DFT results

DFT-r2SCAN run on La6O8(O2) in P-1, no. 2 finished: average volume per atom = 16.4 Å3/atom
r2SCAN+rVV10 run on Cu2HgSn2O4 in Pmn21 finished: net magnetization = 0.00 μB/atom
DFT-HSE06 run on vanadium(IV) oxide in Pmma, no. 51 finished: net magnetization = 0.33 μB/atom
DFT-r2SCAN run on La4O5 in R-3m, no. 166 finished: E_f = -3.34 eV atom⁻¹
DFT-HSE06 run on CaCu2Co2AuGe2O12 in Pnnn, no. 48 finished: net magnetization = 0.05 μB/atom
r2SCAN+rVV10 run on Pr2Cd3Sb4 in Cmcm, no. 63 (remark: 4f moments left out) finished: net magnetization = 0.00 μB/atom
DFT-HSE06 run on Bi6WO12 in R-3, no. 148 finished: calculated electronic band gap = 3.33 eV
DFT-r2SCAN run on ordered Rb0.5Li0.5NO3 in P212121, no. 19 finished: net magnetization = 0.00 μB/atom
r2SCAN+rVV10 run on LaTiSbS6 in P-1 finished: mass density = 4.12 g/cc, energy above the convex hull of competing phases = 111 meV per atom, cohesive energy Ec = 4.59 eV atom⁻¹, electronic DOS g(EF) = 0.04 per eV per atom
r2SCAN+rVV10 run on TiCoZnSb2 in Cm, no. 8 finished: mass density = 6.91 g/cc, energy above the convex hull of competing phases = 70 meV per atom, cohesive energy Ec = 3.79 eV atom⁻¹, electronic DOS g(EF) = 0.10 per eV per atom
rev-vdW-DF2 run on GeTeSe in P21/m finished: mass density = 5.71 g/cc, electronic DOS g(EF) = 0.046 per eV per atom; vs expt.: GeTeSe (α): density 5.6 g/cm³
the RPA on formation and cohesion (on r2SCAN's orbitals) run on FeCo2Al8 in Immm, no. 71 finished: cohesive energy E_coh from ACFDT-RPA = 3.79 eV atom⁻¹
DFT-r2SCAN run on Y2Fe14Co3 in R-3m, no. 166 finished: net magnetization = 2.18 μB/atom
DFT-PBEsol run on Rh2Si in Fm-3m finished: net magnetization = 0.00 μB/atom
r2SCAN+rVV10 run on Ge3C3Sb2 in P3m1 finished: E_f = 0.60 eV atom⁻¹
DFT-r2SCAN run on Ni2Pd3 in I4/mmm, no. 139 finished: modulus of elasticity in shear = 70 GPa, Young modulus = 188 GPa